formula, symmetry, functional, electronic band gap at the r2SCAN level without SOC [eV]
VP2O4Cl7, P-1, r2SCAN, 2.11
C5H6N2O4, P-1, r2SCAN, 3.55
orthorhombic Li2Te2O5, -, r2SCAN, 3.41
C5H9NOS, P21/c, r2SCAN, 4.18
Fr2P3, Fmmm, r2SCAN, 1.01
Mg3HgBr8, R-3m, r2SCAN, 2.16
Na2PdCl6, R-3, r2SCAN, 1.76
AgAlP2S6, C2, r2SCAN, 2.18